Task: estimate the M08-HX result for cubic spinel zinc gallate ((001) plane strained biaxially by +1.5%).
Answer: calculated lowest direct bandgap 8.022 eV